Computed values

| crystal | space group | case | theory | result |
|---|---|---|---|---|
| In2Ga2BAs5 | R3m | -3% biaxial strain in the (0001) plane | GGA-PBEsol | D(E) averaged from about 0.2 eV below to about 0.2 eV above E_F 0.066 states/eV per atom; strain energy 18.57 meV/atom; average in-plane stress (tensile positive) -4.428 GPa |
| NbO₂ | Fmm2 | - | SCAN+rVV10 | D(E) averaged from about 0.2 eV below to about 0.2 eV above E_F 0.463 states/eV per atom; mean magnitude of the group velocity on the Fermi surface 2.879 10⁵ m/s |
| NaMg₅ | P6/mmm | using the SrMg₅ cell parameters | HSE | D(E) averaged from about 0.2 eV below to about 0.2 eV above E_F 0.404 states/eV per atom; VRH shear modulus G 18.22 GPa; Young's modulus (Voigt–Reuss–Hill average) 43.05 GPa; elastic stiffness constant C11 38.85 GPa; elastic stiffness constant C12 9.65 GPa; elastic stiffness constant C13 11.73 GPa |
| Cu₆Pb | R3̄m | - | r²SCAN | D(E) averaged from about 0.2 eV below to about 0.2 eV above E_F 0.292 states/eV per atom; VRH shear modulus G 19.66 GPa; Young's modulus (Voigt–Reuss–Hill average) 55.39 GPa; elastic stiffness constant C11 194.9 GPa; elastic stiffness constant C12 95.96 GPa; elastic stiffness constant C13 76.42 GPa |